* 4H-SiC in P63mc, Cr on Si's site, 4H polytype, charge 0, spin 1, on the quasi-cubic site of Si, about C3v symmetry, nucleus: C with 4 Si at 1.89 to 1.90 Å, 3.11 Å from the atom with the most spin: DD-PBE0 on HSE06 geometries ¹³C Fermi contact term a -0.53 MHz, anisotropic ¹³C HFC A<sub>aniso</sub> (A∥ = A<sub>iso</sub> + 2A_aniso) 0.86 MHz, atomic spin population (Voronoi partitioning) -0.006 electrons